According to DD-r2SCANH, MgAl2SiN4 (I-42m) has an excess of the least direct gap over the band gap by DD-r2SCANH of 0.20 eV. At the DD-r2SCANH level, Be₂B₂O₅ (Cmc2₁) shows an excess of the least direct gap over the band gap by DD-r2SCANH of 0.00 eV. At the DD-r2SCANH with spin-orbit coupling level, KTlSe (Pmn2₁) shows an excess of the least direct gap over the band gap by DD-r2SCANH of 0.55 eV. At the DD-r2SCANH level, O3-NaScO₂ (R3̄m) shows an excess of the least direct gap over the band gap by DD-r2SCANH of 0.74 eV. According to DD-r2SCANH with spin-orbit coupling, ZnBeTe₂ (I4̄2d) has an excess of the least direct gap over the band gap by DD-r2SCANH of 0.08 eV. At the DD-r2SCANH with spin-orbit coupling level, InAl2Sb3 (Imm2) shows an excess of the least direct gap over the band gap by DD-r2SCANH of 0.07 eV. According to DD-r2SCANH with spin-orbit coupling, Ga₃Mo₄Se₁₁ (P321) has an excess of the least direct gap over the band gap by DD-r2SCANH of 0.19 eV. According to DD-r2SCANH with spin-orbit coupling, CuZn₂AlTe₄ (I4̄) has an excess of the least direct gap over the band gap by DD-r2SCANH of 0.00 eV. At the DD-r2SCANH level, Na2S3 (Cm) shows an excess of the least direct gap over the band gap by DD-r2SCANH of 0.39 eV. At the DD-r2SCANH with spin-orbit coupling level, GeB₃ (Imma) shows an excess of the least direct gap over the band gap by DD-r2SCANH of 0.01 eV. According to DD-r2SCANH with spin-orbit coupling, LiMoAsO₄F₂ (P2₁2₁2) has an excess of the least direct gap over the band gap by DD-r2SCANH of 0.26 eV. At the DD-r2SCANH with spin-orbit coupling level, ZnAl₂SnN₄ (I4̄2m) shows an excess of the least direct gap over the band gap by DD-r2SCANH of 0.00 eV.